r²SCAN gives hexagonal Y$_3$IrPd$_2$Sn$_3$ (P$\bar{6}$2m) (remark: metallic, and in good metals electrons carry most of the heat) a bulk/shear modulus ratio of 2.54, a longitudinal sound velocity of 4.38 km s⁻¹, a transverse elastic wave velocity v$_t$ of 2.23 km s⁻¹, a Debye-averaged speed of sound of 2.50 km s⁻¹, a Debye temperature of 267 K and an amorphous limit of the lattice thermal conductivity of 0.63 W/mK. r²SCAN predicts that NdZnIn (P63/mmc) (remark: metallic, and in good metals electrons carry most of the heat) has a bulk/shear modulus ratio of 1.35, a longitudinal sound velocity of 4.21 km s⁻¹, a transverse elastic wave velocity v$_t$ of 2.57 km s⁻¹, a Debye-averaged speed of sound of 2.83 km s⁻¹, a Debye temperature of 291 K and an amorphous limit of the lattice thermal conductivity of 0.62 W/mK. r²SCAN gives TeOF2 (P21) a bulk/shear modulus ratio of 1.53, a longitudinal sound velocity of 2.84 km s⁻¹, a transverse elastic wave velocity v$_t$ of 1.68 km s⁻¹, a Debye-averaged speed of sound of 1.86 km s⁻¹, a Debye temperature of 223 K and an amorphous limit of the lattice thermal conductivity of 0.56 W/mK. r²SCAN gives cubic CuCr$_4$Se$_8$ (F$\bar{4}$3m) (remark: metallic, and in good metals electrons carry most of the heat) a bulk/shear modulus ratio of 2.22, a longitudinal sound velocity of 4.06 km s⁻¹, a transverse elastic wave velocity v$_t$ of 2.15 km s⁻¹, a Debye-averaged speed of sound of 2.41 km s⁻¹, a Debye temperature of 261 K and an amorphous limit of the lattice thermal conductivity of 0.62 W/mK. r²SCAN predicts that La8Rh5Ag (I-4) (remark: metallic, and in good metals electrons carry most of the heat) has a bulk/shear modulus ratio of 3.72, a longitudinal sound velocity of 3.17 km s⁻¹, a transverse elastic wave velocity v$_t$ of 1.41 km s⁻¹, a Debye-averaged speed of sound of 1.59 km s⁻¹, a Debye temperature of 158 K and an amorphous limit of the lattice thermal conductivity of 0.37 W/mK. r²SCAN gives orthorhombic TiFeNiIr (Pmmm) (remark: metallic, and in good metals electrons carry most of the heat) a bulk/shear modulus ratio of 2.26, a longitudinal sound velocity of 5.45 km s⁻¹, a transverse elastic wave velocity v$_t$ of 2.88 km s⁻¹, a Debye-averaged speed of sound of 3.21 km s⁻¹, a Debye temperature of 408 K and an amorphous limit of the lattice thermal conductivity of 1.1 W/mK. r2SCAN+U gives Sr2MnGe2O7 (P-421m) a bulk/shear modulus ratio of 2.65, a longitudinal sound velocity of 5.23 km s⁻¹, a transverse elastic wave velocity v$_t$ of 2.62 km s⁻¹, a Debye-averaged speed of sound of 2.94 km s⁻¹, a Debye temperature of 353 K and an amorphous limit of the lattice thermal conductivity of 0.95 W/mK. r²SCAN predicts that tetragonal Ni$_4$Cu (I4/m) (remark: metallic, and in good metals electrons carry most of the heat) has a bulk/shear modulus ratio of 2.21, a longitudinal sound velocity of 5.99 km s⁻¹, a transverse elastic wave velocity v$_t$ of 3.18 km s⁻¹, a Debye-averaged speed of sound of 3.55 km s⁻¹, a Debye temperature of 480 K and an amorphous limit of the lattice thermal conductivity of 1.4 W/mK. r²SCAN gives orthorhombic FeCoAlB$_2$ (Amm2) (remark: metallic, and in good metals electrons carry most of the heat) a bulk/shear modulus ratio of 1.62, a longitudinal sound velocity of 8.10 km s⁻¹, a transverse elastic wave velocity v$_t$ of 4.72 km s⁻¹, a Debye-averaged speed of sound of 5.23 km s⁻¹, a Debye temperature of 750 K and an amorphous limit of the lattice thermal conductivity of 2.3 W/mK. r2SCAN+U predicts that BaYCuCoO5 (P4/nmm) has a bulk/shear modulus ratio of 2.05, a longitudinal sound velocity of 6.00 km s⁻¹, a transverse elastic wave velocity v$_t$ of 3.26 km s⁻¹, a Debye-averaged speed of sound of 3.64 km s⁻¹, a Debye temperature of 466 K and an amorphous limit of the lattice thermal conductivity of 1.3 W/mK. r²SCAN gives rhombohedral LiSr$_3$Be$_3$(BO$_3$)$_3$F$_4$ (R3m) a bulk/shear modulus ratio of 2.17, a longitudinal sound velocity of 5.82 km s⁻¹, a transverse elastic wave velocity v$_t$ of 3.11 km s⁻¹, a Debye-averaged speed of sound of 3.48 km s⁻¹, a Debye temperature of 460 K and an amorphous limit of the lattice thermal conductivity of 1.3 W/mK. r²SCAN predicts that langasite-type La$_3$Ga$_5$SnO$_{14}$ has a bulk/shear modulus ratio of 2.92, a longitudinal sound velocity of 5.79 km s⁻¹, a transverse elastic wave velocity v$_t$ of 2.81 km s⁻¹, a Debye-averaged speed of sound of 3.16 km s⁻¹, a Debye temperature of 396 K and an amorphous limit of the lattice thermal conductivity of 1.1 W/mK.